Computed values

We ran PBEsol (partly with r²SCAN force constants) + T-matrix and Boltzmann transport on an As-on-C substitution (AsC) in beta-carborundum (charge state +1, free-carrier scattering neglected, defect concentration 1 × 10²⁰ cm⁻³, T = 300 K, RTA) (remark: the same calculation in r2SCAN missed its lab check on dopants that give free carriers; the defect's scattering is probably a little low; may not be converged in the phonon mesh) and found that its phonon frequency (below which 50% of the heat is carried) is 2.6 THz and its phonon mean free path (below which 50% of the heat is carried) is 980 nm.